Simulation summary

compound, symmetry, case, method, remark, result
AgS, "F-43m, cubic", -, PBE+D3(BJ), -, DOS within ~0.2 eV of E_F 0.899 states/eV per atom; mean carrier speed at the Fermi energy 4.754 10⁵ m/s; G_VRH 1.99 GPa; aggregate Young's modulus Y (VRH) 5.91 GPa; elastic modulus C11 67.53 GPa; elastic modulus C12 67.08 GPa
hexagonal close-packed osmium, -, pressure: 6 GPa, DFT (r2SCAN), -, "DOS within ~0.2 eV of E_F 0.550 states/eV per atom; mean carrier speed at the Fermi energy 8.284 10⁵ m/s; ħω_p (directional average) 8.727 eV; ħω_p,ab 8.209 eV; Drude plasma energy ħω_p along the c axis 9.680 eV; orientation-averaged ρλ product 5.510 10⁻¹⁶ Ω m²"
Ca6SrSi, "P4/mmm, tetragonal", -, DFT (LDA), "doubtful: the k-mesh, or the interpolation on it, may be too coarse", DOS within ~0.2 eV of E_F 0.795 states/eV per atom
LiCuAsCl, Pmmn, on the lattice of LiAgAsCl, r²SCAN+SOC, -, DOS within ~0.2 eV of E_F 0.249 states/eV per atom
Mo7Nb, "C2/m, monoclinic", -, DFT-PBE, -, DOS within ~0.2 eV of E_F 0.565 states/eV per atom
Mn2CaSrO6, "P4/mmm, tetragonal", -, DFT-PBE, not the ground state; doubtful, DOS within ~0.2 eV of E_F 0.147 states/eV per atom; spin polarization around the Fermi energy 82.10 %
NbTa5C3, "Cm, monoclinic", biaxially strained by -2% in the (100) plane, DFT (r2SCAN), -, DOS within ~0.2 eV of E_F 0.221 states/eV per atom; E_strained − E_unstrained 18.73 meV/atom; average in-plane stress (tensile positive) -11.35 GPa
Sc3GaC, Pm-3m, on the lattice of Sc3SnC, RPBE, doubtful, DOS within ~0.2 eV of E_F 0.166 states/eV per atom
Cu2WTi, "P4/mmm, tetragonal", -, WC, -, DOS within ~0.2 eV of E_F 1.032 states/eV per atom; mean carrier speed at the Fermi energy 3.350 10⁵ m/s
Heusler Co2FeGe, "Fm-3m, cubic", -, DFT (LDA), doubtful, DOS within ~0.2 eV of E_F 0.820 states/eV per atom; spin polarization around the Fermi energy -54.21 %
Pb4Sb2O, "I4/mmm, tetragonal", -, DFT-PBEsol, doubtful, DOS within ~0.2 eV of E_F 0.117 states/eV per atom
Ir5La, "P6/mmm, hexagonal", -, DFT-PBEsol, -, DOS within ~0.2 eV of E_F 1.307 states/eV per atom
CuRuBC, "Amm2, orthorhombic", -, DFT (r2SCAN), -, DOS within ~0.2 eV of E_F 0.404 states/eV per atom; mean carrier speed at the Fermi energy 3.773 10⁵ m/s
CoNi2Cu, P2/m, -1.2% biaxial strain in the (010) plane, DFT-PBE, -, DOS within ~0.2 eV of E_F 1.276 states/eV per atom; mean carrier speed at the Fermi energy 2.395 10⁵ m/s; spin polarization around the Fermi energy -72.17 %; largest local magnetic moment (spin contribution) 1.619 μB
Ti5CN4, C2/m, -1% biaxial strain in the (001) plane, DFT-PBEsol, -, DOS within ~0.2 eV of E_F 0.344 states/eV per atom; E_strained − E_unstrained 4.010 meV/atom; average in-plane stress (tensile positive) -6.837 GPa
WReS4, "P-6m2, hexagonal", lattice fixed to that of TaWS4, DFT-PBE, -, DOS within ~0.2 eV of E_F 0.434 states/eV per atom; spin polarization around the Fermi energy 24.67 %; largest local magnetic moment (spin contribution) 0.524 μB